Computed values

Sr₃Zn₂Al₇ in R3̄m
functional: DFT (r2SCAN)
Fermi-level DOS projected onto Sr 4d orbitals (per eV per Sr atom): 0.42
Fermi-level DOS projected onto Zn 3d orbitals (per eV per Zn atom): 0.011
Fermi-level DOS projected onto Al 3p orbitals (per eV per Al atom): 0.31

LaCu₂Zn₉ in I4₁/amd
functional: DFT (r2SCAN)
EFG Vzz (La): -1.04 ×10²¹ V/m²
electric field gradient asymmetry η at the lanthanum nucleus: 0.00
La quadrupolar coupling constant CQ (absolute value): 5.19 MHz
frequency of the uppermost La NQR line: 1.11 MHz
EFG Vzz (Cu): 1.85 ×10²¹ V/m²
electric field gradient asymmetry η at the copper nucleus: 0.46

high-temperature monoclinic CrI₃
functional: r2SCAN+U+rVV10
me* (11° from [101]): 0.97 m₀
me*[010]: 4.5 m₀
me* (12° from [101̄]): 4.8 m₀

HfNb₃Mn₄ in P4/mmm
functional: DFT (r2SCAN)
Fermi-level DOS projected onto Hf 5d orbitals (per eV per Hf atom): 0.15
Fermi-level DOS projected onto Nb 4d orbitals (per eV per Nb atom): 0.20
Fermi-level DOS projected onto Mn 3d orbitals (per eV per Mn atom): 0.65

La₄MgGa₂ in R3̄m
functional: DFT (r2SCAN)
ε2^inter(0.5 eV): 38
ε2^inter(0.75 eV): 43
ε2^inter(1 eV): 33
ε2^inter(1.25 eV): 29
ε2^inter(1.5 eV): 28
ε2^inter(2 eV): 20

C₉H₁₀N₂OS in P2₁
functional: r2SCAN+rVV10
avg. Bader vol. (C): 11.0 Å^3
avg. Bader vol. (H): 6.0 Å^3
avg. Bader vol. (O): 17.3 Å^3
avg. Bader vol. (N): 18.9 Å^3
avg. Bader vol. (S): 9.0 Å^3

W2Ir3Ga in P4/mmm
functional: DFT (r2SCAN)
average net Bader charge per W atom: 0.98 e
average net Bader charge per Ir atom: -0.90 e
average net Bader charge per Ga atom: 0.75 e

olivine MgFeSiO₄
functional: r2SCAN+U
K0: 137 GPa

La2Ni2Al in P4/mbm
functional: DFT (r2SCAN)
Al 3p PDOS per atom integrated over occupied states: 2.1
centroid of the occupied Al 3p PDOS (EF = 0): -1.93 eV

Ba₂VO₄ in Pnma
functional: r2SCAN+U
m(V): 0.69 μ_B

Cr₄GaAlC₂ in P6̄m2
functional: DFT (r2SCAN)
cell volume per atom: 11.3 Å^3/atom

TlInThCl6 in P-31c
functional: r2SCAN+rVV10
Cl quadrupolar coupling constant CQ (absolute value): 6.48 MHz
frequency of the uppermost Cl NQR line: 3.38 MHz

Cs₂BaCu₂H₆ in C2/m
functional: DFT (r2SCAN)
ΔHf: -0.22 eV/atom

Mg₃Pd₂ in R3̄
functional: DFT (r2SCAN)
Fermi-level DOS projected onto Pd 4d orbitals (per eV per Pd atom): 0.12

Fe₁₅Pd in Pm3̄m
functional: DFT (r2SCAN)
computed bandgap: 0.00 eV

Ca₂PdPt₃Si₄ in P4̄m2
functional: DFT (r2SCAN)
reflectance at a wavelength of 450 nm: 48 %
reflectance at a wavelength of 550 nm: 62 %
reflectance at a wavelength of 633 nm: 64 %
reflectance at a wavelength of 650 nm: 66 %

Ti₃IrAl₂C in Fd3̄m
functional: DFT (r2SCAN)
remark: metallic, and in good metals electrons carry most of the heat
bulk/shear modulus ratio: 1.64
longitudinal speed of sound: 7.06 km/s
speed of sound (transverse waves): 4.10 km/s
average sound speed v_avg: 4.55 km/s
Debye temperature: 564 K
minimum lattice thermal conductivity κ_min: 1.5 W/(m K)

ZrRh2Zn in P4/mmm
functional: DFT (r2SCAN)
L*: 76
colour parameter a*: 2
CIELAB b*: 5
CIELAB chroma: 6

BeGeN₂ in Pna2₁
functional: DFT (r2SCAN)
avg. Bader vol. (Be): 1.6 Å^3
avg. Bader vol. (Ge): 8.2 Å^3
avg. Bader vol. (N): 13.5 Å^3

Y₃MoC₃ in Cmcm
functional: DFT (r2SCAN)
C44: 67.4 GPa
C55: 57.3 GPa
C66: 74.5 GPa

Sc₂Rh₅GeSi₂ in P4/mbm
functional: DFT (r2SCAN)
reflectance at a wavelength of 450 nm: 44 %
reflectance at a wavelength of 550 nm: 48 %
reflectance at a wavelength of 633 nm: 51 %
reflectance at a wavelength of 650 nm: 51 %

Ni₁₅Te₁₂O₃₄Cl₁₀ in P1̄
functional: r2SCAN+U
absolute local spin moment on Ni including SOC: 1.68 μ_B
net spin moment with SOC: 2.00 μB per formula unit

CdSnAsP in Cc
functional: r2SCAN+rVV10
DOS effective mass md* of the conduction band: 0.042 m₀
conduction band effective density of states Nc at 300 K: 2.2e+17 per cm³
gap to the next-higher conduction band: 1.11 eV
hole effective mass mh*: 0.32 m₀
hole DOS mass mdh: 0.39 m₀
valence-band effective DOS at 300 K: 6.2e+18 per cm³

CuAgZn₂ in I4̄m2
functional: DFT (r2SCAN)
ρλ product along the least favorable axis: 12.7 ×10⁻¹⁶ Ω m²